DFT results

Within GGA-PBEsol, substitutional As on the Sb site (As_{Sb}) (11-fold site) in Ti2Ru3Sb2 [R3m] (site fraction 1/14) is found to have a substitutional energy of 0.15 eV.
Neutral antisite Ga on the As sublattice (Ga_{As}) (site 3 of 3) in GaAl5P3As3 [Pm] (24 atoms per supercell, pure elements as reference) was studied in r2SCAN meta-GGA (remark: doubtful), where its E_form equals 3.26 eV.
Within r2SCAN meta-GGA, substitutional Co on the Ti site (Co_{Ti}) in TiAl2 [I41/amd] (site fraction 1/8) is found to have an electronic DOS in a window of about ±0.4 eV centered on the Fermi energy of 0.450 states/eV per atom, a spin polarization P close to the Fermi level of -6.52 %, a total spin magnetic moment of the cell of 1.372 Bohr magnetons and a largest local magnetic moment (spin contribution) of 1.134 Bohr magnetons.
Within Stillinger-Weber (force field), Cd3HgZn6S10 [Pm] is found to have a bulk modulus of 83 GPa.
A neutral Y vacancy in Y2Ga3Al3 [Pmmm] (32-atom cell, from the pure elements) was studied in GGA-PBEsol, where its E_form equals 2.85 eV.
the Mg3La2Pd2 (100) surface [C2/m] (14.4 Å thick layer) was studied in HSE06 hybrid DFT (remark: doubtful: it includes the strain energy of another functional's geometry), where its specific surface energy equals 1.00 J m-2.
Substitutional Ga on the Ge site (Ga_{Ge}) in CuInGeO4 [Cc] (site fraction 1/4) was studied in B3LYP (remark: doubtful: the run may have ended in a false, metastable or unconverged electronic or spin state), where its theoretical widest gap in the density of states around EF equals 0.220 eV, its theoretical energy of the lowest unoccupied state relative to the highest occupied state equals 0.000 eV and its largest local magnetic moment (spin contribution) equals 0.442 Bohr magnetons.
YNiSn [P-62m] was studied in r2SCAN meta-GGA, where its electronic DOS in a window of about ±0.2 eV centered on the Fermi energy equals 0.362 states/eV per atom.